Calculated properties

Ir (Fm-3m), Nb on Ir's site at the 1/2⟨110⟩ edge dislocation, Burgers vector 1/2⟨110⟩, line along ⟨112⟩, glide plane (111), one defect per 9.4 Å of line by PBEsol → distance from Nb to its nearest atom (in the bulk) 2.71 Å, Löwdin charge of Nb (in the bulk) 0.10 e
otherwise clean Ge(001)-2×1 with an in-plane strain of +1.5%, reaction SiH2* → SiH* + H* (decomposition of an adsorbed fragment; the group's H moves to a surface Ge atom that is bonded to its site) bridging neighbouring atoms of two dimers in one row (Ge and Ge), periodic surface cell, 2.64 nm² by RPBE//r²SCAN+rVV10 (remark: not checked against measurements; a state with two lone dangling bonds may have a lower, spin-polarized form) → reaction energy 0.23 eV
N-for-O substitution in the TiN(001)/a-Ta2O5/TiN(001) stack (excess O: 5.2 nm⁻²), distance to the outermost electrode plane 9.9 Å, interface 1, in am-Ta2O5, coordination 2 Ta, sheet density 8.6×10¹³ cm⁻² by HSE06 (remark: one site in one model) → charge state at the electrode's Fermi level -1 e, number of Bader electrons that the electrode gains from the defect -0.29, length of the N atom's shortest bond, to Ta 1.8 Å, Bader charge of the N atom -1.45 e
gaseous CH3SiCl2SiCl2 by ωB97M-V//ωB97X-D3(BJ) (remark: not checked against measurements) → adiabatic ionization energy 7.17 eV
alpha-Al2O3 (R-3c), interstitial C, charge +3, spin 1/2, about C1 symmetry, nucleus: Al with 6 O at 1.83 to 2.05 Å, 2.36 Å from the atom with the most spin by r²SCAN on HSE06 geometries (remark: a lower, rearranged state exists; the isotropic part lacks core polarization) → isotropic ²⁷Al hyperfine coupling a -11.1 MHz, axial ²⁷Al hyperfine coupling b (A∥ = a + 2b) 0.86 MHz
NiSi (Pnma), Pt_Ni defect by RPBE on r²SCAN geometries (remark: not checked against measurements) → solution energy (against bulk Pt and bulk Ni) -0.26 eV
monoclinic HfO2 (P21/c), P on Hf's site, charge 0, spin 1/2, about C1 symmetry, nucleus: P with 3 O at 1.57 to 1.59 Å, part of the defect and with the most spin by HSE06 (remark: this charge is never the stable one; the isotropic part lacks core polarization) → isotropic ³¹P hyperfine coupling a 3397 MHz, axial ³¹P hyperfine coupling b (A∥ = a + 2b) 191 MHz
post-reaction complex of the ligand exchange BCl3 + Al(C2H5)3 → BCl2CH2CH3 + Al(C2H5)2Cl in the gas phase, spin multiplicity 1 by ωB97M-V//ωB97X-D3(BJ) (remark: not checked against measurements) → enthalpy at 298 K relative to the separated reactants -176.1 kJ/mol
hydrogenated amorphous silicon, with 10% H (modelled as H12Si108), one HCl molecule, at one cell's lowest site, centred 2.52 Å from the nearest atom of the undisturbed glass, closest contact H to Si 2.49 Å, at rest by r²SCAN+rVV10 (remark: a learned potential made the glass; for the intact gas, which may also react with the glass) → harmonic wavenumber of the guest with the glass held still (highest mode) 2370 cm-1, harmonic wavenumber of the guest with the glass held still (2nd highest mode) 430 cm-1, harmonic wavenumber of the guest with the glass held still (3rd highest mode) 400 cm-1, harmonic wavenumber of the guest with the glass held still (4th highest mode) 110 cm-1, harmonic wavenumber of the guest with the glass held still (5th highest mode) 80 cm-1, harmonic wavenumber of the guest with the glass held still (6th highest mode) 60 cm-1
gas-phase dissociative electron attachment e⁻ + GeCl3(NHMe) → GeCl3 + NHMe⁻ by ωB97M-V//ωB97X-D3(BJ) (remark: not checked against measurements) → thermochemical threshold energy at 0 K 2.90 eV
the gas-phase dissociation NiPr2 → NiPr + iPr, parent molecule: diisopropylaminyl radical by r²SCAN-D4//ωB97X-D3(BJ) (remark: not checked against measurements) → bond dissociation energy at 0 K 2.84 eV
dissociation of adsorbed EtCpH into adsorbed EtCp and H on Rh(111), EtCpH: 1-ethylcyclopentadiene by optB88-vdW//rev-vdW-DF2 (remark: the same calculation in rev-vdW-DF2 missed its lab check) → activation barrier from the adsorbed reactant 0.40 eV, energy of the transition state relative to the gas-phase reactant -1.96 eV